Within PBE+U, Li4Cr3AlO8 [C2, #5] is found to have a magnetization M of 0.19 Bohr magnetons per atom.